DFT results

With HSEsol, we obtain for a film with its surfaces parallel to the (100) planes of YNi₂Sb₂ (about 9 Å thick (on the ordered crystal's own axes), with Fe for the outermost Ni) a computed band gap of 0.00 eV.

Calculations on the (112̄0) face of rhombohedral In₂CoNiSb₂ (R3m) (8.7 Å film) with r²SCAN yield a density of states within about 0.2 eV of the Fermi level of 0.586 states/eV per atom.

With r²SCAN, we obtain for the (001) surface of YNiGa2 (Cmcm) (6.6 Å film) a surface energy of 1.57 J/m2.

With BEEF-vdW, we obtain for monoclinic Pb₅HgSe₆ (C2/m) (remark: doubtful: it includes the strain energy of another functional's geometry) a formation energy of -0.47 eV/atom.

With MACE-MPA-0 (machine-learned potential), we obtain for orthorhombic WMoGeSi₃ (Cmcm) a formation energy of -0.32 eV/atom.

With HSE12s+SOC, we obtain for monoclinic TaWReS₆ (Cm) an electron effective mass of 0.69 m_e.

Calculations on the (110) surface of CdZnS2 (Pmn21) (6.8 Å film) with rev-vdW-DF2 yield a computed smallest direct gap of 1.898 eV.

With r²SCAN, we obtain for a neutral C interstitial defect (Cᵢ) in cubic NbIrCo₄ (F4̄3m) (24-atom cell, from the pure elements) a formation energy of 2.10 eV.

Calculations on a neutral O vacancy (next to 1 Hf and 2 Mn) in HfMnO4 (P2/c) (24-atom cell, from the pure elements) with PBEsol (remark: not the ground state) yield a formation energy of 3.84 eV.

Calculations on Nb substituting for V (site 1 of 2) in V5RuGa2 (P-4m2) (1 in 20) with HSE06 yield a density of states within about 0.4 eV of the Fermi level of 0.692 states/eV per atom.

Calculations on a substitutional As impurity at the Se site (As_Se) (next to 1 Cd and 3 Hg) in trigonal Cd₂HgSSe₂ (P3m1) (1 in 8) with PBEsol (remark: doubtful: the moment doesn't fit the electron count, so bands are partly filled on this k-mesh) yield a net spin moment of the cell of 0.556 μB and a largest spin moment on one atom of 0.118 μB.

Calculations on a (110) film of MoNi2Zn (about 7 Å thick, with Cr for the outermost Mo) with BEEF-vdW yield a magnetic moment of 0.33 μB/atom.